DFT results

* amorphous InGaZnO4, Ga atom (bonded to 5 O; 2.54 Å from the defect) at an O vacancy holding two H (charge +2; as one H on metal and a hydroxyl; the missing O was bonded to 3 In and 1 Zn; nearest metals In at 2.0 Å, In at 2.3 Å, In at 2.4 Å, Zn at 2.4 Å and Zn at 3.0 Å): r2SCAN meta-GGA (remark: not checked against measurements; a learned potential made the glass; without the cell's charged background, about 0.2 eV higher per unit of positive charge; with the core hole its sign may differ) initial-state chemical shift of the Ga 1s binding energy from its mean in the defect-free film 0.27 eV, Ga 1s BE shift (initial state only, same atom, defective minus pristine) 0.36 eV